{"compound": "WIrO4", "space_group": "Cmmm", "method": "PET-MAD-S 1.6 (machine-learned potential)", "volume [Å³ per atom]": 11.0}